First-principles data

HSE06@PBE gives Ga1 Ge1 O6 Ta1 (P4₂nm, #102) (7.5 GPa) a calculated lowest direct bandgap of 4.098 eV.
DFT (PBEsol) predicts that HfNb2TiO8 (Cmm2) (+1.5% uniaxial strain along [001]) has a magnetic moment of 0.15 Bohr magnetons per atom.
DFT (PBEsol) gives K2CoI4 (P21/m) (-0.8% biaxial strain in the (001) plane) a magnetic moment of 0.43 Bohr magnetons per atom.
DFT (PBEsol) predicts that Br1 C1 Na1 Sr2 (P4mm, #99) has a density of states within about 0.2 eV of the Fermi energy of 0.320 states/eV per atom.